Computed values

formula	system	functional	remark	result
amorphous HfO2 surface with an OH density of 6.7 nm⁻²	reaction GeCl4 → GeCl3* + Cl*, surface cell area 1.19 nm², p = 10 Pa	transition-state theory on HSE06-D3(BJ)//r2SCAN+rVV10	r2SCAN+rVV10 missed its lab check on sticking probabilities; a higher saddle may lie on the way; a lower path may exist; one patch of a glass that a learned potential made; the product can fall back, so it assumes a further step that takes 1 s; with estimated vibrations	log10 of the site-normalized net reaction rate in s⁻¹ at 150 °C, with competing channels neglected 2.4; log10 of the site-normalized net reaction rate in s⁻¹ at 250 °C, with competing channels neglected 1.0; log10 of the site-normalized net reaction rate in s⁻¹ at 350 °C, with competing channels neglected -1.4; log10 of the site-normalized net reaction rate in s⁻¹ at 450 °C, with competing channels neglected -3.1
dried amorphous SiO2 surface exposing strained Si sites (free OH density 1.4 nm⁻²)	reaction [C2H6N]* + Ru(EtCp)2 → EtCp* + [C2H6N]Ru(EtCp) (Ru(EtCp)2 = bis(ethylcyclopentadienyl)ruthenium) at a full inhibitor layer of (dimethylamino)trimethylsilane (bound by SiMe3(NMe2) → SiC3H9* + C2H6N*; 0.7 per nm²), slab cell with a surface area of 1.45 nm²	optB88-vdW//r2SCAN+rVV10	not checked against measurements; a higher saddle may lie on the way; from a constrained structure, not a true saddle; one patch of a glass that a learned potential made; the slab has a lower form	transition-state energy relative to the separated reactants 2.95 eV; activation barrier from the adsorbed state 4.30 eV
bare TiN(100) surface	reaction RuO4 → RuO3* + O* at a full inhibitor layer of benzaldehyde (bound by benzaldehyde → benzaldehyde*; 2.2 per nm²), less one molecule per cell,, surface cell area 1.78 nm², p = 10 Pa	transition-state theory on optB88-vdW//r2SCAN+rVV10	not checked against measurements; from a constrained structure, not a true saddle; its electronic state is in doubt; other bonds change too; with estimated vibrations	log10 of the rate constant of the reverse reaction in s⁻¹ at 250 °C -2.4
amorphous Al2O3 surface with an OH density of 7.2 nm⁻²	reaction [C6H6N]* + GaCl3 → Cl* + [C6H6N]GaCl2 at a full inhibitor layer of aniline (bound by aniline + OH* → C6H6N* + H2O; 4.5 per nm²), less one molecule per cell,, surface cell area 1.11 nm², p = 10 Pa	transition-state theory on rev-vdW-DF2//r2SCAN+rVV10	not checked against measurements; from a constrained structure, not a true saddle; one patch of a glass that a learned potential made; the slab has a lower form; with estimated vibrations	log10 of the rate constant from the adsorbed state in s⁻¹ at 250 °C 4.8
bare Ru(0001)	reaction [C4H7O2]* + Ru(tmm)(CO)3 → [C4H7O2]Ru(tmm)(CO)2* + CO (Ru(tmm)(CO)3 = tricarbonyl(trimethylenemethane)ruthenium) at a full inhibitor layer of butanoic acid (bound by nPrCOOH → C4H7O2* + ½ H2; 6.3 per nm²), less one molecule per cell,, 1.57 nm² cell, gas at 10 Pa	transition-state theory on r2SCAN+rVV10	not checked against measurements; from a constrained structure, not a true saddle; the final products' energy is unknown; with estimated vibrations	log10 of the site-normalized net reaction rate in s⁻¹ at 150 °C, with competing channels neglected -60.5; log10 of the site-normalized net reaction rate in s⁻¹ at 250 °C, with competing channels neglected -49.2; log10 of the site-normalized net reaction rate in s⁻¹ at 350 °C, with competing channels neglected -41.4
amorphous MoO3 with 4.1 OH/nm² (model of the native oxide on Mo)	reaction O-H* + Mo(PhEt)2 → O-Mo(PhEt)(PhEt·H)* (Mo(PhEt)2 = bis(ethylbenzene)molybdenum), slab cell with a surface area of 1.46 nm²	HSE06-D3(BJ)//r2SCAN+rVV10	not checked against measurements; one patch of a glass that a learned potential made; other bonds change too	reaction energy to the adsorbed products, relative to the separated reactants -1.51 eV
clean W(110)	tricarbonyl(cycloheptatriene)molybdenum adsorbed on a full inhibitor layer of ethanol (bound by EtOH → C2H5O* + ½ H2; 6.7 per nm²), surface cell area 1.48 nm², p = 10 Pa	transition-state theory on r2SCAN+rVV10	not checked against measurements; with estimated vibrations	log10 θeq of the intact molecule at 250 °C, neglecting reactions -8.9
clean Cu(111)	reaction HfCl4 → HfCl3* + Cl* at a full inhibitor layer of isopropanol (bound by iPrOH → C3H7O* + ½ H2; 3.4 per nm²), less one molecule per cell,, slab cell with a surface area of 1.48 nm²	r2SCAN+rVV10	not checked against measurements; a lower path may exist	transition-state energy relative to the separated reactants -0.82 eV; activation barrier from the adsorbed state 0.27 eV; ETS(inhibited) − ETS(uninhibited), each at its best site 0.29 eV
GaN(0001) with 0.75 ML OH + 0.25 ML H2O on the surface Ga atoms	reaction Mo(CO)6 → Mo(CO)5* + CO, slab cell with a surface area of 1.05 nm²	r2SCAN+rVV10	the polar slab has an unscreened field; the slab has a lower form	Mo–O separation at the saddle point for the bond that forms 3.08 Å; Mo–C separation at the saddle point for the bond that breaks 2.98 Å; lower limit on the imaginary-mode wavenumber at the TS 81 1/cm; zero-point correction to the activation energy measured from the separated reactants -0.02 eV
clean Mo(110)	AlCl3 adsorbed, slab cell with a surface area of 1.12 nm²	RPBE//r2SCAN+rVV10	not checked against measurements	E_ads of the molecule (negative = bound) -1.50 eV
amorphous Ta2O5 with 4.7 OH/nm² after Ru(chd)(CO)3 → Ru(chd)(CO)2* + CO	reaction Ru(chd)(CO)2* + H2 → Ru(chd)(CO)2(H2) (which leaves the surface), surface cell area 1.27 nm², p = 10 Pa	transition-state theory on r2SCAN+rVV10	not checked against measurements; one patch of a glass that a learned potential made; the precursor's own reaction is doubtful; the slab has a lower form	activation energy from the local Arrhenius slope for gaseous product desorption at 250 °C 0.87 eV; log10 A (s⁻¹) for desorption of the gaseous product at 250 °C 17.9; log10 k_des (k_des in s⁻¹) for the gaseous product at 250 °C 9.5
hydroxylated rutile SnO2(110) carrying 4.7 terminal OH per nm² and 4.7 bridging OH per nm²	reaction O-H* + HfCl4 → O-HfCl3* + HCl at a full inhibitor layer of (dimethylamino)trimethylsilane (bound by SiMe3(NMe2) + H* → SiC3H9* + C2H7N; 2.3 per nm²), slab cell with a surface area of 1.29 nm²	HSE06-D3(BJ)//r2SCAN+rVV10	not checked against measurements; sensitive to the slab's thickness	ΔEr for non-interacting reactants going to non-interacting products 0.11 eV
Ge(100)-(2×1):H with one H per dimer atom	reaction Ge-H* + SiCl4 → Ge-SiCl3* + HCl, slab cell with a surface area of 1.28 nm²	HSE06-D3(BJ)//r2SCAN+rVV10	r2SCAN+rVV10 missed its lab check on barriers	activation barrier from the adsorbed state 1.80 eV; transition-state energy relative to the separated reactants 1.30 eV
Si(100)-(2×1) with one Si–OH and one Si–H per dimer and all Si–OH sites along the same edge of the row	reaction O-H* + RuCp2 → O-Ru(C5H5)* + CpH (RuCp2 = bis(cyclopentadienyl)ruthenium), surface cell area 1.18 nm², p = 10 Pa	transition-state theory on rev-vdW-DF2//r2SCAN+rVV10	this method missed its lab check on sticking probabilities; with estimated vibrations	activation energy of the reaction from the adsorbed state, from the local Arrhenius slope at 250 °C 1.97 eV; log10 of the rate constant from the adsorbed state in s⁻¹ at 250 °C -6.6; log10 of the rate constant of the reverse reaction in s⁻¹ at 250 °C 4.7; log10 of the reactive sticking probability at 250 °C -16.9
amorphous WO3 with 4.1 OH per nm² (a model of tungsten's native oxide)	reaction C5H13O3Si* + H2 → C5H14O3Si + H* at a full inhibitor layer of trimethoxy(propyl)silane (bound by Si(nPr)(OMe)3 + H* → SiC5H13O2* + CH4O; 2.0 per nm²), 1.46 nm² cell	optB88-vdW//r2SCAN+rVV10	r2SCAN+rVV10 missed its lab check on layers' densities and losses; one patch of a glass that a learned potential made; the adsorbed and transition states count from slightly different forms of the surface; the reference surface relaxed to a lower form	activation barrier from the adsorbed state 2.11 eV
hydroxylated w-ZnO(0001) with 5.6 bridging OH nm⁻²	bis(cyclopentadienyl)ruthenium adsorbed, slab cell with a surface area of 1.08 nm²	r2SCAN+rVV10	not checked against measurements; the polar slab has an unscreened field	E_ads of the molecule (negative = bound) -0.81 eV